We ran DFT-r2SCAN on a (10-11) slab of Fr2BiF6 (thickness t ≈ 8 Å (ordered-cell indices)) and found that its work function is 6.27 eV.
When the (100) surface of ScZr2Co (space group Pnma) (12.3 Å film) is calculated with DFT-PBEsol, the work function is 3.62 eV.
We ran DFT-PBEsol on orthorhombic Mn6Rh5Pd(010) surface (space group Cmmm, no. 65) (6.4 Å slab) and found that its work function is 4.69 eV.
We ran DFT-PBEsol on the (100) surface of Pd3InSn (space group C2/m) (4.9 Å film) and found that its work function is 4.60 eV.
When cubic RuFeRhGa(110) surface (space group F-43m, no. 216) (8.4 Å slab) is calculated with WC, the work function is 4.65 eV.
We ran rVV10 on a two-dimensional structure of trigonal V2CS2 (space group P-3m1, no. 164) (1 layer thick) and found that its work function is 5.68 eV.
When the (10-10) surface of Ti6ZnTe2 (space group P-62m) (12.2 Å film) is calculated with DFT-PBEsol, the work function is 3.70 eV.
When orthorhombic RuSb(010) surface (space group Pnma, no. 62) (7.6 Å slab) is calculated with DFT-r2SCAN, the work function is 4.59 eV.